First-principles data

crystal & symmetry & system & functional & remark & result \\
\hline
Cu & Fm$\bar{3}$m, No. 225 & cleavage fracture on a (111) plane decorated with Os_Cu substitutional defects, 4.52 Os per nm² or 1 per 4 primitive cells of the plane, neutral cell, cut between atomic planes 2.06 Å apart & DFT (r2SCAN) & - & largest atomic magnetic moment (at a rigid opening of 0.9 Å) 0.76 μB; largest atomic magnetic moment (at a rigid opening of 1.4 Å) 0.96 μB; largest atomic magnetic moment (at a rigid opening of 2.2 Å) 1.07 μB; largest atomic magnetic moment (rigidly separated, far apart) 1.10 μB \\
gas-phase N-loss channel [C$_{2}$N$_{2}$]⁺ → [NCC]⁺ + N & - & parent molecule: cyanogen & ωB97M-V//ωB97X-D3(BJ) & not checked against measurements & dissociation energy at 0 K 6.40 eV \\
bare (010) face of beta-phase Ga$_{2}$O$_{3}$ & - & reaction Ga* + CF3COOH(g) → Ga(CF3COO)* + H* (on O) at a top Ga atom (originally bonded to 3 O), 1.37 nm² cell & RPBE//r2SCAN+rVV10 & not checked against measurements; the surface is metastable, as it has a lower form & reaction energy of the ligand's uptake -2.20 eV \\
c-[CCCCCH(O)CH]* → CCHCH(O)CCC* on Mo(110) & - & - & rev-vdW-DF2 & - & C-C distance in the transition state (breaking bond) 1.86 Å; magnitude of the transition state's imaginary frequency (rigid slab) 398 cm-1; net Bader charge on the adsorbate in the transition state -3.00 e; zero-point correction to the forward barrier -0.08 eV \\